First-principles data

Formula; Symmetry; Functional; Remark; Magnetization M [μB per atom]
iron diarsenide (FeAs2); I4/mcm, tetragonal; DFT (r2SCAN); -; 0.91
lithium zinc phosphide (LiZnP); P6_3mc, hexagonal; DFT (r2SCAN); -; 0.00
Nb3GeN; Cmcm; DFT (r2SCAN); -; 0.00
AgKTe; P6_3/mmc, hexagonal; r2SCAN+rVV10; -; 0.00
BiCs3F6; Fm-3m, cubic; DFT (r2SCAN); -; 0.00
CuYSe2; P3m1, trigonal; DFT (r2SCAN); -; 0.00
antiperovskite SnCe3N; -; DFT (r2SCAN); the magnetic order is undecided; 0.00
Hg3Li; P6_3/mmc, hexagonal; DFT (r2SCAN); -; 0.00
inverse perovskite InTi3N; -; DFT (r2SCAN); -; 0.00
AlTiNi2; Fm-3m, cubic; DFT-PBEsol; -; 0.00
LaTlTe2; R-3m, rhombohedral; r2SCAN+rVV10; -; 0.00
lithium hexafluoroantimonate (LiSbF6); Fm-3m, cubic; DFT (r2SCAN); -; 0.00
A15 IrMo3; -; DFT (r2SCAN); -; 0.00
AlHfAu2; Fm-3m, cubic; DFT (r2SCAN); -; 0.00
AgBaP; P6_3/mmc, hexagonal; DFT (r2SCAN); -; 0.00
TaCu2RbTe4; Ama2, orthorhombic; r2SCAN+rVV10; -; 0.00